crystal, symmetry, case, functional, remark, result
hydroxylated (010) surface of β-Ga2O3 with OH densities of 5.8 nm⁻² (terminal) and 5.8 nm⁻² (bridging), -, "F atom (bonded to Ga of the surface; accepting an H bond from O) of reacted HF (split into F (on Ga) and H2O (with OH from the slab, with no bond to the surface)), coverage 0.73 × 10¹⁴ cm⁻²", PBEsol ΔSCF on r2SCAN+rVV10 geometries, "its lab check passed, but had no case like this; other products may be lower", "F 1s binding energy (referenced to the vacuum level of the adsorbate-free surface, calibrated to one measured line) 689.35 eV"
InAlP2 (P-4m2) with C on 6.25% of the In sites (6.8×10²⁰ cm⁻³), -, "ordered alloy, periodic array of neutral dopants, at the undoped r2SCAN lattice, site symmetry m, no spin-orbit coupling", LAK on r2SCAN geometries, "not checked against measurements; another form is close in energy, and other methods may prefer it", "valence-band shift ΔEv relative to the undoped crystal, aligned at the host cores 0.052 eV; spectral weight PKm(k) of the valence band edge state 73 %; carbon character of the valence band edge 0.3 %; VB edge exchange splitting (minority spin minus majority spin) 0.024 eV; ΔEC on doping (host-core aligned) 0.069 eV; unfolded weight at the conduction band edge Ec 72 %"
interstitial Ir in amorphous HfAl2O5, -, "charge q = -1, EF − E_VBM = Eg/2, mean of the per-cell minimum-energy sites", DD-PBE0 on r2SCAN geometries, not checked against measurements; a learned potential made the glass; the glass settled further in some cells, solution energy relative to a free iridium atom -1.90 eV
amorphous Ga-Zn-O with Ga:Zn = 1:1, -, "O atom (bonded to 2 Ga and 1 Zn; 3.32 Å from the defect) at interstitial H (charge +1; as a hydroxyl; nearest metals Ga at 2.4 Å, Ga at 2.5 Å, Zn at 2.8 Å, Zn at 2.8 Å and Ga at 3.0 Å)", r2SCAN, such values missed their lab check; a learned potential made the glass, electric quadrupole coupling constant C_Q of the O-17 nucleus 5.79 MHz; EFG tensor asymmetry 0.22
elementary step SiH2Cl2* → SiHCl2* + H* on the Si termination of NbSi2(10-12) at 16.3 nm⁻² F precoverage, -, lateral cell area: 1.53 nm², harmonic transition-state theory on rev-vdW-DF2, "this method missed its lab check on clean surfaces' barriers; the surface itself rearranges; the layer rearranges into a lower form than its reference; it may split as it lands; the layer has a lower arrangement that the search missed; counts from the reactant's rearranged layer; may include a further rebuilding of the surface; no saddle, and the path may rise further", log10 k_fwd (s⁻¹) at 200 °C -1.2; log10 k_fwd (s⁻¹) at 300 °C 1.3; log10 k_fwd (s⁻¹) at 400 °C 3.1
"initially bare Si(100), with buckled dimers (p(2×2)), after adsorbing 6.8 S per nm²", -, "removal of one surface atom as Si(g), 1.18 nm² cell", HSE06//r2SCAN+rVV10, "not checked against measurements; a rebuilt layer, which a real surface needn't reach; an upper bound", "removal energy at the easiest site found, with any ligands taken from the surface 5.80 eV"
monoclinic hafnium oxide, P2_1/c, "complex of a F atom occupying an O lattice site and an Y atom occupying a Hf lattice site, most stable configuration of each charge state", HSE06, the supercell may bias an open shell's anisotropy; not checked against measurements, "lowest eigenvalue of the elastic dipole tensor in charge state -1, with the Fermi level at the VBM (positive for lattice expansion) 8.1 eV; intermediate principal value of the force dipole tensor (elastic dipole, positive for dilation of the crystal) in the -1 charge state, EF at the valence band top 9.1 eV; largest principal elastic dipole component, q = -1, Fermi level referenced to and set at the VBM (positive sign for lattice dilation) 14.8 eV"
amorphous In-Zn-O with In:Zn = 1:2, -, "In atom (bonded to 6 O; 3.38 Å from the defect) at interstitial H (charge -1; as H on metal; nearest metals Zn at 1.6 Å, Zn at 1.9 Å, In at 2.2 Å, Zn at 3.0 Å and In at 3.4 Å)", r2SCAN, "such values missed their lab check, which had only other elements; a learned potential made the glass; usually not the lowest form at this charge", C_Q(¹¹⁵In) -205 MHz; EFG tensor asymmetry 0.37
unsupported (111) nanosheet comprising 6 cationic layers of m-ZrO2 (P21/c), -, "bare, doped with 2 N for O and 1 O vacancy per 49 Å² cell, dopants in the second cation layer", r2SCAN+rVV10, not checked against measurements; includes a lasting rearrangement of the host; includes a move of the O vacancy to the surface, dopant-induced mean bond-vector change of cation layer 1 (layers counted from the face near the dopants) 0.67 angstrom; dopant-induced mean bond-vector change of cation layer 2 (layers counted from the face near the dopants) 0.24 angstrom; dopant-induced mean bond-vector change of cation layer 3 (layers counted from the face near the dopants) 0.06 angstrom; dopant-induced mean bond-vector change of cation layer 4 (layers counted from the face near the dopants) 0.02 angstrom; dopant-induced mean bond-vector change of cation layer 5 (layers counted from the face near the dopants) 0.01 angstrom; dopant-induced mean bond-vector change of cation layer 6 (layers counted from the face near the dopants) 0.00 angstrom
wet-etch step in which aqueous H2PO4⁻ breaks the Si-O bond of the SiO2 cluster model Si(OSiH3)(OH)2-OH, -, "3 additional explicit H₂O, etchant at 1 mol L⁻¹, associative reaction path", ωB97M-V/SMD//B3LYP-D4, this method missed its lab check, electronic energy change from the isolated reactants to the product complex -64.4 kJ/mol
a-InGaZnO (In:Ga:Zn = 1:3:2), -, "In atom (with a share of the trapped electrons; neighbours O at 2.16, 2.25, 2.27 and 2.28 Å; nearest metal Zn at 2.72 Å; 1.8 Å from the defect) at an O vacancy (charge 0; the missing O was bonded to 2 In and 2 Zn; nearest metals Zn at 1.4 Å, In at 1.8 Å, Zn at 2.3 Å, In at 3.1 Å and Zn at 3.2 Å)", HSE06 ΔSCF on r2SCAN geometries, not checked against measurements; a learned potential made the glass, ΔEB(In 3d) with respect to the pristine-film In average -0.32 eV
a-InGaZnO (In:Ga:Zn = 1:2:1), -, "Ga atom (with a share of the trapped electrons; neighbours O at 1.84, 1.85 and 2.04 Å; nearest metal In at 2.71 Å; 2.52 Å from the defect) at interstitial H (charge -1; as a hydroxyl; nearest metals Ga at 2.4 Å, Ga at 2.5 Å, In at 3.1 Å, Ga at 3.3 Å and Ga at 3.3 Å)", HSE06 on r2SCAN geometries, "such values missed their lab check; a learned potential made the glass; metals trap two of the electrons, and in HSE06 such forms are almost never as stable as charge +1; includes a lasting rearrangement of the glass", nuclear quadrupole coupling constant C_Q of ⁷¹Ga 28.1 MHz; EFG tensor asymmetry 0.55
orthorhombic titanium disilicide, Cmcm, "S interstitial, P_H2S = P_H2 = 1 bar, solid solution only, compounds not considered", r2SCAN+rVV10 on rescaled r2SCAN geometries, not checked against measurements, log10 of the equilibrium concentration of dissolved S in atoms per host atom at 100 °C -69.8; log10 of the equilibrium concentration of dissolved S in atoms per host atom at 400 °C -39.8; log10 of the equilibrium concentration of dissolved S in atoms per host atom at 800 °C -25.9
amorphous Ga-Zn-O with Ga:Zn = 5:1, -, "Ga atom (bonded to 4 O; 3.56 Å from the defect) at an O vacancy with one H 2.2 Å away (charge -1; as H on metal; the missing O was bonded to 2 Ga and 1 Zn; the metals nearest to the vacant site are Ga at 1.6 Å, Ga at 1.7 Å, Zn at 2.4 Å, Ga at 3.0 Å and Ga at 3.1 Å)", HSE06 on r2SCAN geometries, such values missed their lab check; a learned potential made the glass; metals trap two of the electrons, nuclear quadrupole coupling constant C_Q of ⁷¹Ga -12.7 MHz
amorphous In-Zn-O with In:Zn = 1:1, -, "O atom (neighbours Zn at 1.98 Å (which has 4 O), Zn at 2.00 Å (4 O), In at 2.10 Å (4 O), In at 2.39 Å (6 O)), pristine, quenched model 6, 1 eV broadening, energies calibrated against the measured ZnO peak", r2SCAN with a full core hole, not checked against measurements; a learned potential made the glass, oxygen K-edge photoabsorption cross section at peak 1 of 4 1.10 Mb; O K-edge absorption cross section at the 2nd of 4 peaks 0.93 Mb; O K-edge XANES peak cross-section (peak 3 of 4) 0.56 Mb; cross section at the 4th of 4 maxima in the O K-edge XANES 0.49 Mb
H out-diffusion at the Si/Ti-terminated TiSi(210) surface, -, "axes b < c < a, the most weakly bound atom of an adsorbed layer of 10.3 H atoms/nm² (10 per cell), with the others left on the surface, from its most stable site up to 2.15 Å deep to that on the surface", RPBE on rescaled rev-vdW-DF2 geometries, not checked against measurements; the saddle leads to a state with another adatom moved, overall energy barrier without zero-point correction 0.57 eV